When the (1 0 0) surface plane of TiSiO4 (Pmn21) (8.5 Å film) is calculated with r2SCAN meta-GGA, the electron affinity is 4.01 eV.
We ran HSE06 hybrid DFT on a 2D slab of WMoS3Se (Cm) (2 layers) (remark: doubtful) and found that its electron affinity is 3.50 eV.
When a 2D slab of BiSbTe3 (R3m) (3 layers) is calculated with r2SCAN+D3(BJ) (remark: doubtful), the electron affinity is 4.25 eV.
We ran DFT (PBE) on the (0001) surface plane of Tl6TeO6 (R-3) (3.7 Å film) and found that its electron affinity is 1.97 eV.
When a 2D slab of Ge3Si3P4As2 is calculated with r2SCAN meta-GGA (remark: doubtful), the electron affinity is 3.84 eV.
When the (11-20) surface plane of BaSrO2 (R-3m) (7.6 Å film) is calculated with r2SCAN meta-GGA, the electron affinity is 0.85 eV.
When a 2D slab of HfSn3S8 (C2/m) (2 layers) is calculated with DFT (PBE), the electron affinity is 6.04 eV.
We ran DFT (PBE) on the (100) surface of FeAlF5 (Immm) (3.6 Å film) and found that its electron affinity is 4.80 eV.
We ran DFT (PBEsol) on the (1 0 0) surface plane of low cristobalite (SiO2) (5.0 Å film) and found that its electron affinity is 2.92 eV. In the lab, SiO2 (amorphous) shows an electron affinity of 0.9 eV (298 K).
We ran HSE06 hybrid DFT on the (100) surface of Pb6S3SeTe2 (C2/m) (6.6 Å film) (remark: doubtful: the step to a band edge, which was taken from another method's bands, may not hold here) and found that its electron affinity is 4.22 eV.
We ran RPBE on the (1 0 0) surface plane of SnO2 (P42/nmc) (10.8 Å film) and found that its electron affinity is 6.14 eV. When SnO2 (P42/mnm) is measured, the electron affinity is 4.8 eV.
When the (11-20) surface plane of α-GeTe (16.9 Å film) is calculated with DFT (PBE), the electron affinity is 4.10 eV. Experimentally, GeTe (R3m) has an electron affinity of 4.2 eV (2e+20 carriers per cm³, from Al-Al2O3-GeTe junction, tunnelling).
When a 2D slab of VMoO5 (P4/n) (1 layer) is calculated with r2SCAN+D3(BJ), the electron affinity is 5.51 eV.
When the (1 0 0) surface plane of InScO3 (C2/m) (17.5 Å film) is calculated with DFT (PBE), the electron affinity is 4.14 eV.
We ran PBE+D3(BJ) on a sheet of Pt3SSe5 (Cm) (2 layers) (remark: doubtful) and found that its electron affinity is 4.77 eV.
When a (100) film of MgSiO3 (about 12 Å thick (on the ordered crystal's own axes), with S for the outermost O) is calculated with DFT (PBE), the electron affinity is 3.32 eV.
When the (1 1 0) surface plane of NaCl-type NaH (3.4 Å film) is calculated with PBE0@PBE, the electron affinity is 0.88 eV.
When a sheet of GeBi2Te4 (R-3m) (2 layers) is calculated with r2SCAN meta-GGA, the electron affinity is 4.18 eV.
When the (1 0 0) surface plane of Li3PS4 (I-42m) (11.1 Å film) is calculated with PBE0@PBE, the electron affinity is 2.64 eV.
When a 2D slab of Sn3GeSe4 (Cm) (2 layers) is calculated with rev-vdW-DF2 (remark: doubtful), the electron affinity is 3.80 eV.
We ran r2SCAN+SOC on the (0001) surface plane of lonsdaleite-type Sn (3.8 Å film, hydrogen-capped) and found that its electron affinity is 4.10 eV.
When the (1 0 0) surface plane of MgCdSe2 (Pmn21) (8.5 Å film) is calculated with HSE06@PBE, the electron affinity is 3.75 eV.
When the (11-20) surface plane of B3BiAsSb (P3m1) (7.3 Å film) is calculated with HSE06 hybrid DFT, the electron affinity is 4.13 eV.
When the (0 0 1) surface plane of CaC2-type BaO2 (3.4 Å film) is calculated with DFT (PBEsol), the electron affinity is 1.76 eV.